DFT results

| crystal | case | theory | remark | result |
|---|---|---|---|---|
| benzaldehyde adsorbed on bare θ-TaN(0001), ending in Ta | coverage 1.12 per nm², intact | rev-vdW-DF2 | the surface is metastable, as it has a lower form | minimum O-Ta distance between adsorbate O and surface Ta 1.99 Å |
| NO on clean Ta(110) | undissociated, 0.81 molecules/nm² | r2SCAN+rVV10 | at best metastable, as a reacted form is lower in r2SCAN+rVV10 | minimum O-Ta distance between adsorbate O and surface Ta 2.22 Å; minimum N-Ta distance between adsorbate N and surface Ta 2.02 Å; largest-magnitude change in N-O bond length on adsorption (signed) 0.282 Å |
| H2O adsorbed on the clean TaC(100) surface | undissociated, 0.78 molecules/nm² | vdW-DF2 | - | minimum O-Ta distance between adsorbate O and surface Ta 2.43 Å |
| adsorbed O atom on amorphous Ta2O5 (4.7 OH/nm²) | coverage of 0.79 nm⁻² | r2SCAN+rVV10 | one small patch, and a learned potential made the glass; the surface is metastable, as it has a lower form; a bond of the surface opens | minimum O-Ta distance between adsorbate O and surface Ta 1.94 Å; shortest O–O adsorbate–surface bond 1.47 Å |